compound, system, theory, remark, increase in resistance-area product over the clean boundary [fΩ m²], resistance–area product (RA) [fΩ m²], 1 − T̄ (T̄ = mean electron transmission probability) [%], Landauer conductance per unit area [×10¹⁵ S/m²]
Si solute at the Σ19(116)[11̄0] symmetric tilt GB in bcc W, "replacing W, 1.62 solute atoms per nm²", r²SCAN + Landauer transport, this method missed its lab check on pure metals' clean boundaries; the functionals differ widely on the added resistance; may not be converged, 0.020, 1.32, 53.7, 0.4061
Ru segregated to the Σ11 (332)[11̄0] symmetric tilt GB in face-centred cubic Cu, "replacing Cu, 3.34 solute atoms per nm²", PBEsol + Landauer transport, the same calculation in r2SCAN missed its lab check on pure metals' clean boundaries; may not be converged, 0.216, 0.398, 30.9, 0.7758
Ru at the Σ5 (310)[001] symmetric tilt grain boundary of Ir (fcc), "replacing Ir, 4.28 solute atoms per nm²", PBEsol + Landauer transport, the same calculation in r2SCAN missed its lab check on pure metals' clean boundaries; may not be converged, 0.048, 0.832, 63.1, 0.7586